Computed values

Calculations on Eu(CO3)F (C2) with r2SCAN yield a net magnetic moment μ of 1.00 μB/atom.
With r2SCAN, we obtain for Cu6Zn5Ge (P2/m) a R at λ = 450 nm of 60 %, a R at λ = 550 nm of 69 %, a R at λ = 633 nm of 74 % and a R at λ = 650 nm of 75 %.
Calculations on Nb5Pd (Cmmm) with r2SCAN yield an elastic constant C11 of 256 GPa, an elastic constant C12 of 146 GPa, an elastic constant C13 of 139 GPa, an elastic constant C22 of 284 GPa, an elastic constant C23 of 141 GPa and an elastic constant C33 of 277 GPa.
Calculations on SrRhGa11 (C2/m) with r2SCAN yield a main component V_zz of the EFG tensor at Sr of 3.99 ×10²¹ V/m², a Sr quadrupolar asymmetry parameter η_Q of 0.49, a Sr NQCC (absolute value) of 29.4 MHz, a Sr NQR frequency ν_NQR (highest line) of 4.81 MHz, a main component V_zz of the EFG tensor at Rh of -1.12 ×10²¹ V/m² and a Rh quadrupolar asymmetry parameter η_Q of 0.67.
With r2SCAN, we obtain for Sr2PdCu3As4 (P-4m2) a CIE L* of 65, a redness (a*) of 14, a CIELAB yellow-blue coordinate b* of 2 and a chroma (C*_ab) of 14.
With r2SCAN, we obtain for VCrPd14 (P4/mmm) a vanadium 3d occupation number per atom of 3.6, an occupied V 3d band center relative to the Fermi level of -2.09 eV, a chromium 3d occupation number per atom of 4.8, an occupied Cr 3d band center relative to the Fermi level of -1.83 eV, a palladium 4d occupation number per atom of 9.3 and an occupied Pd 4d band center relative to the Fermi level of -2.70 eV.
Calculations on LaCu2Si (P6_3/mmc) with r2SCAN yield a density of states at the Fermi energy of 0.38 per eV per atom.
Calculations on LaCeCu2O2Te2 (P4mm) with r2SCAN yield a VB1–VB2 splitting in the spin channel of the VBM of 0.63 eV.